r2SCAN+U+rVV10 gives ZnMn2Br6 (C2/c) a nearest-neighbour Zn–Br distance of 2.42 angstrom and a nearest-neighbour Mn–Br distance of 2.55 angstrom.